First-principles data

The 155Gd Mössbauer spectrum of NaGdMgWO6 [P21] was studied in DFT-r2SCAN, where its gadolinium isomer shift δ_IS (rel. to source in SmPd3 matrix) equals 0.57 mm/s, its Gd quadrupole interaction eQV_zz equals -5.05 mm/s, its V_zz at the Gd nucleus equals -11.5 ×10²¹ V/m² and its asymmetry parameter η of the Gd EFG tensor equals 0.09.

Gadolinium-155 Mössbauer spectra of GdURu2 [P4/mmm, tetragonal] was studied in DFT-r2SCAN, where its gadolinium isomer shift δ_IS (rel. to source in SmPd3 matrix) equals 0.10 mm/s, its Gd quadrupole interaction eQV_zz equals -2.34 mm/s, its V_zz at the Gd nucleus equals -5.33 ×10²¹ V/m² and its asymmetry parameter η of the Gd EFG tensor equals 0.00.

Within DFT-r2SCAN, gadolinium-155 Mössbauer spectra of double perovskite Gd2MgTiO6 is found to have a gadolinium isomer shift δ_IS (rel. to source in SmPd3 matrix) of 0.54 mm/s, a Gd quadrupole interaction eQV_zz of -6.41 mm/s, a V_zz at the Gd nucleus of -14.6 ×10²¹ V/m² and an asymmetry parameter η of the Gd EFG tensor of 0.28.

Gadolinium-155 Mössbauer spectra of Gd3Ni6Al2 [Im-3m, cubic] was studied in DFT-r2SCAN, where its gadolinium isomer shift δ_IS (rel. to source in SmPd3 matrix) equals 0.11 mm/s, its Gd quadrupole interaction eQV_zz equals 7.12 mm/s, its V_zz at the Gd nucleus equals 16.2 ×10²¹ V/m² and its asymmetry parameter η of the Gd EFG tensor equals 0.00.

Within r²SCAN+rVV10, gadolinium-155 Mössbauer spectra of Ba3GdInS6 [R-3c, rhombohedral] is found to have a gadolinium isomer shift δ_IS (rel. to source in SmPd3 matrix) of 0.51 mm/s, a Gd quadrupole interaction eQV_zz of -6.11 mm/s, a V_zz at the Gd nucleus of -13.9 ×10²¹ V/m² and an asymmetry parameter η of the Gd EFG tensor of 0.00.

Gadolinium-155 Mössbauer spectra of Gd3MgAlS7 [P63, hexagonal] was studied in DFT-r2SCAN, where its gadolinium isomer shift δ_IS (rel. to source in SmPd3 matrix) equals 0.57 mm/s, its Gd quadrupole interaction eQV_zz equals -4.91 mm/s, its V_zz at the Gd nucleus equals -11.2 ×10²¹ V/m² and its asymmetry parameter η of the Gd EFG tensor equals 0.25.

Within r²SCAN+rVV10, gadolinium-155 Mössbauer spectra of TlGdP2Se6 [P21, monoclinic] is found to have a gadolinium isomer shift δ_IS (rel. to source in SmPd3 matrix) of 0.61 mm/s, a Gd quadrupole interaction eQV_zz of -2.59 mm/s, a V_zz at the Gd nucleus of -5.89 ×10²¹ V/m² and an asymmetry parameter η of the Gd EFG tensor of 0.88.

Gadolinium-155 Mössbauer spectra of KGdTe2 [R-3m, rhombohedral] was studied in r²SCAN+rVV10, where its gadolinium isomer shift δ_IS (rel. to source in SmPd3 matrix) equals 0.54 mm/s, its Gd quadrupole interaction eQV_zz equals 0.24 mm/s, its V_zz at the Gd nucleus equals 0.54 ×10²¹ V/m² and its asymmetry parameter η of the Gd EFG tensor equals 0.13.

Gadolinium-155 Mössbauer spectra of Rb2GdCl5 [Pnma, orthorhombic] was studied in r²SCAN+rVV10, where its gadolinium isomer shift δ_IS (rel. to source in SmPd3 matrix) equals 0.58 mm/s, its Gd quadrupole interaction eQV_zz equals -3.84 mm/s, its V_zz at the Gd nucleus equals -8.73 ×10²¹ V/m² and its asymmetry parameter η of the Gd EFG tensor equals 0.03.

Gadolinium-155 Mössbauer spectra of Gd2Te4O11 [C2/c, monoclinic] was studied in DFT-r2SCAN, where its gadolinium isomer shift δ_IS (rel. to source in SmPd3 matrix) equals 0.56 mm/s, its Gd quadrupole interaction eQV_zz equals 3.11 mm/s, its V_zz at the Gd nucleus equals 7.06 ×10²¹ V/m² and its asymmetry parameter η of the Gd EFG tensor equals 0.97.